Simulation summary

formula  space group  system  theory  result  experiment
Zr2CoSi2  C2/m  (0 1 0)-oriented surface, 7.7-Å-thick slab  vdW-DF3-opt2  computed band-gap energy 0.0 eV  -
PtAuAg2  R-3m  -  PET-OMat-S (machine-learned potential)  ΔH_f -0.1 eV/atom  -
WPt4  I4/m  -  MGGAC  DOS within ~0.2 eV of E_F 0.758 states/eV per atom  -
ordered Sn0.0625Ge0.5625Si0.375  R3m  -  DFT-PBEsol  computed HOMO-LUMO gap 0.116 eV  -
Ca2WO5  C2  -  DFT (r2SCAN)  mean separation ⟨d⟩ between calcium and its 5 closest neighbors 2.322 Å  -
Fe4Co2SiGe  P-4m2  -  DFT-PBEsol  magnetic moment per atom 1.2 μ_B/atom  -
YBiO4  C2/c  (0 1 0)-oriented surface, 16.6-Å-thick slab  DFT (r2SCAN)  ionisation energy 7.3 eV  -
Ag2GeS3  Imm2  -  PET-OMAD-S (machine-learned potential)  ΔH_f -0.2 eV/atom  Ag2GeS3 (Cmc21): formation enthalpy = -198 kJ/mol, or -0.342 eV/atom (298 K, EMF)
Mn2ZnC  R-3m  N substituting for C, 1 in 7  DFT (r2SCAN)  energy of substitution -0.6 eV  -
Fe2PtPdNi2  P4/mmm  (1 1 0)-oriented surface, 5.6-Å-thick slab  HISS  DOS within ~0.2 eV of E_F 0.250 states/eV per atom; maximum spin magnetic moment on a single atom 3.459 Bohr magnetons  -
Mg5Rh4Pt  P4/mmm  -  DFT (r2SCAN)  DOS within ~0.4 eV of E_F 0.498 states/eV per atom  -
FrLuS2  R-3m  (11-20) surface, 4.0 Å film  hybrid DFT (HSE06)  computed band-gap energy 3.7 eV  -
Hf2Ta3Ge4  P21/c  neutral Ta-on-Ge antisite (Ta_{Ge}) (next to 1 Ge, 3 Hf and 5 Ta), cell size N_atoms = 36  DFT (r2SCAN)  DOS within ~0.4 eV of E_F 0.347 states/eV per atom  -
HfSi2O6  C2/c  -  GW (G0W0@PBEsol)  computed widest DOS gap near the Fermi level E_F 8.086 eV; computed HOMO-LUMO gap 8.086 eV  -
Ag3CuCo2Sn2  R-3m  Pt substituting for Cu, 1 in 4  hybrid DFT (HSE06)  DOS within ~0.4 eV of E_F 0.232 states/eV per atom; spin polarisation in the vicinity of the Fermi level -11.16 %; maximum spin magnetic moment on a single atom 2.020 Bohr magnetons  -
La3Rh9B2Ge  P-3m1  -  DFT (r2SCAN)  unit cell dimension a 6.142 Å; lattice constant c 7.643 Å  -